First-principles data

crystal & space group & functional & result \\
\hline
Be₂CoMn & Fm3̄m & DFT (PBE) & DOS near E_F (about ±0.2 eV) 0.397 states/eV per atom; average v_F 4.624 10⁵ m/s; spin polarization around the Fermi energy -26.80 %; maximum atom-resolved spin moment 2.630 Bohr magnetons \\
AlGa₅N₅P & P3m1 & PBEsol+D3(BJ) & DOS near E_F (about ±0.4 eV) 0.049 states/eV per atom \\